Computed values

monoclinic ZrO2 (P21/c), Os on Zr's site, charge +1, spin 3/2, about C1 symmetry, nucleus: Zr with 7 O at 2.04 to 2.25 Å, 3.22 Å from the atom with the most spin by hybrid DFT (HSE06) (remark: hardly checked against measurements for such a metal; the isotropic part is numerically unsure by about 3 MHz; the isotropic part lacks core polarization) → principal ⁹¹Zr hyperfine value (smallest in size) -6.30 MHz, principal ⁹¹Zr hyperfine value (middle in size) -6.82 MHz, principal ⁹¹Zr hyperfine value (largest in size) -9.07 MHz